DFT results

Q: What does PBE+D3(BJ) give for a nanosheet of PTeAsSe$_2$ (space group Cm) (1 layer thick) (remark: doubtful: the k-points may have missed a band edge, or a crossing of bands)?
A: The ionization energy is 4.62 eV.

Task: estimate the HSE06@PBE result for the (11$\bar{2}$0) facet of magnesium zinc oxide MgZn$_2$O$_3$ (space group P3m1) (9.7 Å thin film).
Answer: ionization energy 7.15 eV

Task: estimate the PBE+D3(BJ) result for a sheet of PdTa2N3Br3 (space group Cm) (1 layer) (remark: doubtful).
Answer: ionization energy 6.07 eV

Q: What does GGA-PBEsol give for the (010) surface of Ca2PbO4 (space group Pbam) (9.7 Å film)?
A: The ionization energy is 5.25 eV.

Q: What does GGA-PBEsol give for the (001) surface of CaWO4 (space group I41/a) (11.5 Å film)?
A: The ionization energy is 7.44 eV.

Q: What does PBE+D3 give for a sheet of GeS2 (space group P42/nmc) (4 layers)?
A: The ionization energy is 5.67 eV.

Task: estimate the DFT-LDA result for the (110) facet of zircon-type ThSiO$_4$ (12.6 Å thin film).
Answer: ionization energy 7.33 eV

Task: estimate the WC result for the (10$\bar{1}$1) facet of lonsdaleite (C) (H-capped slab of thickness 6.8 Å).
Answer: ionization energy 3.52 eV

Task: estimate the optB88-vdW result for the (11-20) surface of ZnSiN2 (space group P3m1) (9.1 Å film).
Answer: ionization energy 5.33 eV

Task: estimate the r²SCAN result for the (10$\bar{1}$1) facet of Rb$_2$CO$_3$ (space group P6$_3$/mcm) (4.1 Å thin film).
Answer: ionization energy 3.71 eV

Q: What does DFT-LDA give for the (010) facet of brookite (TiO$_2$) (4.6 Å thin film)?
A: The ionization energy is 8.40 eV.
When TiO2 (phase not stated) is measured, the ionisation energy is 7.3 eV.

Task: estimate the GGA-PBE result for the (0001) facet of molybdenum thallium telluride Mo$_3$TlTe$_3$ (space group P6$_3$/m) (9.1 Å thin film).
Answer: ionization energy 4.47 eV

Q: What does DFT-LDA give for the (11-20) surface of CdHg2S3 (space group P3m1) (4.2 Å film)?
A: The ionization energy is 5.95 eV.

Q: What does r²SCAN give for the (11$\bar{2}$0) facet of Ga$_2$NP (space group P3m1) (5.3 Å thin film)?
A: The ionization energy is 5.60 eV.

Task: estimate the GGA-PBEsol result for the (100) surface of Al3PAs2 (space group I-4m2) (9.9 Å film).
Answer: ionization energy 5.43 eV

Q: What does GGA-PBEsol give for the (100) facet of orthorhombic ZnGeN$_2$ (space group Pna2$_1$) (8.3 Å thin film)?
A: The ionization energy is 5.60 eV.